Computed values

K3NbO(PO4)2 (space group P21/c, No. 14) by r2SCAN => zz component of the Nb electric-field-gradient tensor in its principal axis system 1.58 ×10²¹ V/m², niobium electric field gradient (EFG) asymmetry parameter 0.65, absolute value of the nuclear quadrupole coupling constant of niobium 12.2 MHz, highest Nb NQR frequency 1.97 MHz
Ca2N2F (space group C2/c, No. 15) by r2SCAN => zz component of the Ca electric-field-gradient tensor in its principal axis system 2.42 ×10²¹ V/m², calcium electric field gradient (EFG) asymmetry parameter 0.92, absolute value of the nuclear quadrupole coupling constant of calcium 2.39 MHz, highest Ca NQR frequency 0.466 MHz, zz component of the N electric-field-gradient tensor in its principal axis system -5.52 ×10²¹ V/m², nitrogen electric field gradient (EFG) asymmetry parameter 0.23